With HSE06 hybrid DFT, we obtain for a carbon dopant on an oxygen site next to a tin dopant on a hafnium site in monoclinic HfO2 a metastable transition level above valence band (+2/+1) of 3.17 eV, a metastable transition level below conduction band (+2/+1) of 2.52 eV, a metastable transition level above valence band (+1/0) of 3.12 eV, a metastable transition level below conduction band (+1/0) of 2.57 eV, a metastable transition level above valence band (0/-1) of 2.77 eV and a metastable transition level below conduction band (0/-1) of 2.92 eV.